First-principles data

Cu2Sb2S5 [C2/m] by r2SCAN+rVV10 -> ε″ (interband, 3 eV) 10, ε″ (interband, 5 eV) 7.4
La4Sb2TeS [Imma] by r2SCAN+rVV10 -> cell volume per atom 32.1 Å³/atom
Sc3MnGa3Ge2 [P-62m] by DFT (r2SCAN) -> absolute value of the nuclear quadrupole coupling constant of gallium 30.3 MHz, highest Ga NQR frequency 15.4 MHz, EFG V_zz (Ge) -8.92 ×10²¹ V/m², electric field gradient asymmetry η at the germanium nucleus 0.00, absolute value of the nuclear quadrupole coupling constant of germanium 42.3 MHz, highest Ge NQR frequency 7.05 MHz
ZrAt2 [P21/m] by r2SCAN+rVV10 -> avg. Bader vol. (Zr) 18.5 Å^3, avg. Bader vol. (At) 42.9 Å^3
PbCm2Br2 [P-3m1] by r2SCAN+rVV10 shifted to the HSE06 gap -> n_⊥c (λ = 589 nm) 1.88, refractive index for 589 nm light polarised parallel to the c-axis 3.23
Ir3Y2Si [P63/mmc] by DFT (r2SCAN) -> cell volume per atom 17.3 Å³/atom
Ti3FeBi5O15 [Cm] by r2SCAN+U -> average electron effective mass 2.20 m_e
Ga2AgNi2 [P4/mbm] by DFT (r2SCAN) -> 450 nm reflectance 48 %, 550 nm reflectance 50 %, 633 nm reflectance 48 %, 650 nm reflectance 48 %
copper germanate (CuGeO3) [P-1] by DFT (r2SCAN) -> average electron effective mass 5.10 m_e
Au3Ca [Pmmn] by DFT (r2SCAN) -> ε″ (interband, 0.5 eV) 54, ε″ (interband, 0.75 eV) 33, ε″ (interband, 1 eV) 24, ε″ (interband, 1.25 eV) 24, ε″ (interband, 1.5 eV) 18, ε″ (interband, 2 eV) 15
VSnSrO5 [C2/c] by hybrid DFT (HSE06) -> theoretical minimum direct band gap 2.86 eV, bandgap calculated with spin–orbit coupling (SOC) 2.77 eV
C9H18B10 [P-1] by r2SCAN+rVV10 shifted to the HSE06 gap -> long-wavelength limit of the optical refractive index n_∞ 1.78, electronic part of the relative permittivity (ε_el) 3.19, real refractive index (589 nm) 1.82, long-wavelength Δn 0.138, refractive-index anisotropy at 589 nm 0.158, reciprocal dispersive power 30